Simulation summary

| compound | system | theory | remark | result |
|---|---|---|---|---|
| thermal ALD of CuAl2 on Al-terminated θ-CuAl2(001) from [Cu(iPr-amd)]2, then AlH(CH3)2 | doses: 10 Pa for 2 s then 100 Pa for 10 s, with 5 s purges, iPr-amd: N,N'-diisopropylacetamidinate | a mean-field microkinetic model on RPBE//rev-vdW-DF2 (worse than guessing on published processes) | this model missed its lab check; the precursor already loosens a ligand as it lands; the model has no sink for the precursor's carbon, so any that stays limits growth; saturation is unsure, as dense layers rebuild the surface; the cycles deposit an excess of the co-reactant's metal, with solid AlN favoured; the co-reactant alone keeps depositing its own metal | net per-cycle Al growth at 100 °C 3.0 atoms/nm²; net per-cycle Cu growth at 100 °C 0.043 atoms/nm²; net per-cycle Al growth at 300 °C 1100 atoms/nm²; net per-cycle Cu growth at 300 °C 0.00 atoms/nm²; net per-cycle Al growth at 400 °C 1700 atoms/nm²; net per-cycle Cu growth at 400 °C 0.022 atoms/nm² |
| clean (0001) surface of cobalt | reaction CoCp2 → C10H9Co* + H* (by C-H scission; CoCp2 = bis(cyclopentadienyl)cobalt) at a full inhibitor layer of acetylacetone (enol) (bound by Hacac → C5H7O2* + ½ H2; 2.7 per nm²), surface cell area 1.47 nm², p = 10 Pa | transition-state theory on optB88-vdW//r2SCAN+rVV10 | not checked against measurements; its electronic state is in doubt; the inhibitors move aside, over an unknown barrier; with estimated vibrations | log10 of the net rate per site in s⁻¹ at 150 °C, ignoring competing reactions -21.6; log10 of the net rate per site in s⁻¹ at 250 °C, ignoring competing reactions -17.7; log10 of the net rate per site in s⁻¹ at 350 °C, ignoring competing reactions -15.1 |
| amorphous In-Ga oxide (In:Ga = 1:5) | Ga atom (bonded to 5 O; to 4 O without the defect; 2.60 Å from the defect) at interstitial H (charge -1; as a hydroxyl; nearest metals Ga at 2.6 Å, Ga at 2.6 Å, Ga at 2.7 Å, Ga at 2.8 Å and Ga at 2.8 Å) | HSE06 on r2SCAN geometries | such values missed their lab check; a learned potential made the glass; metals trap two of the electrons, and in HSE06 such forms are almost never as stable as charge +1; includes a lasting rearrangement of the glass | gallium-71 quadrupolar coupling C_Q -12.8 MHz |
| surface decomposition of SiH3Cl* to SiH3* + Cl* on the Si termination of tetragonal-phase WSi2(112) | - | optB88-vdW//rev-vdW-DF2 | the same calculation in rev-vdW-DF2 missed its lab check | energy barrier for the surface reaction from the adsorbed initial state 0.34 eV; TS energy vs. gas-phase reactant -0.06 eV |
| zincblende aluminium arsenide | arsenic-site antimony (SbAs), 1 × 10²⁰ neutral defects per cubic centimeter | PBEsol (partly with r2SCAN force constants) + T-matrix and Boltzmann transport | the same calculation in r2SCAN missed its lab check | ⟨τph-def⁻¹⟩ at 0.5 THz (IFC perturbation only) 0.0016 ns⁻¹; ⟨τph-def⁻¹⟩ at 1 THz (IFC perturbation only) 0.033 ns⁻¹; ⟨τph-def⁻¹⟩ at 1.5 THz (IFC perturbation only) 0.30 ns⁻¹; ⟨τph-def⁻¹⟩ at 2 THz (IFC perturbation only) 3.1 ns⁻¹; ⟨τph-def⁻¹⟩ at 3 THz (IFC perturbation only) 17 ns⁻¹; ⟨τph-def⁻¹⟩ at 4 THz (IFC perturbation only) 15 ns⁻¹ |
| gaseous Rh(allyl)(CO)2⁺ | doublet, cation of: (allyl)dicarbonylrhodium | ωB97X-D3(BJ) | - | Hirshfeld charge of the rhodium atom 0.48 e; Hirshfeld charge of the allyl group 0.24 e; stockholder (Hirshfeld) charge on each carbon monoxide ligand 0.14 e; Hirshfeld spin population on the Rh atom 0.99; Hirshfeld spin population on the allyl ligand 0.00; Hirshfeld spin density on each carbonyl ligand 0.01 |
| H-terminated 4H-SiC(11-20) (apart from the reaction site) | band of the bend of SiH bonded to three C (mixed with the motion of the slab's own bonds; skeletal bend at C bonded to four Si; the 3rd highest in wavenumber of 3 such; one mode per cell) at the reacting site after the step SiH4(g) → SiH3* + H* (at two bonded surface atoms (bare Si and bare C)), slab model with a cell area of 1.1 nm² | r2SCAN+rVV10 | the product may have lower forms; less sure, as it couples to atoms that were held | band position (harmonic approximation) 732 cm⁻¹ |
| freestanding (101)-oriented HfO2 thin film 4 cation layers thick, cut from the ferroelectric orthorhombic Pca2_1 phase | polar c axis, F⁻ adsorption on the positive face and F-for-O substitution on the negative face, 1 of each per 36 Å² surface cell | r2SCAN+rVV10 | not checked against measurements | mean bond length of F bound to 1 cation (at the polarization's negative face) 1.91 Å; mean Bader charge of F bound to 1 cation (at the polarization's negative face) -0.70 e; ⟨M–O⟩ bond length of 3-coordinated O at the negative polar (P⁻) termination 2.11 Å; mean Bader charge qB of oxygen with 3 cation neighbours at the negatively polarised face -1.31 e |